Calculated properties

formula; case; functional; remark; segregation energy from the sixth atomic layer to the top atomic layer (negative if favourable) [eV]; segregation energy from the sixth atomic layer to the second atomic layer (negative if favourable) [eV]; segregation energy from the sixth atomic layer to the third atomic layer (negative if favourable) [eV]; segregation energy from the sixth atomic layer to the fourth atomic layer (negative if favourable) [eV]
clean AlSb(110) surface; neutral C atom on Sb's site, surface cell area 1.61 nm²; HSE06-D3(BJ)//r2SCAN+rVV10; "r2SCAN+rVV10 missed its lab check; its electronic state is in doubt"; -0.19; -0.44; 0.03; -0.08
clean AlN(10-10) surface; neutral S atom on N's site, surface cell area 1.23 nm²; RPBE//r2SCAN+rVV10; "r2SCAN+rVV10 missed its lab check; the reference's carrier lies at the surface, so it depends on that one's depth"; -3.21; -0.99; -0.77; -0.28
clean AlAs(110) surface; neutral Mg atom on Al's site, surface cell area 1.36 nm²; HSE06-D3(BJ)//r2SCAN+rVV10; "r2SCAN+rVV10 missed its lab check; its electronic state is in doubt; may include the trapping of the dopant's carrier"; -0.85; -0.33; -0.06; -0.02
clean InP(110) surface; neutral Mg atom on In's site, surface cell area 1.47 nm²; HSE06-D3(BJ)//r2SCAN+rVV10; "r2SCAN+rVV10 missed its lab check; its electronic state is in doubt"; -0.37; 0.00; -0.04; -0.02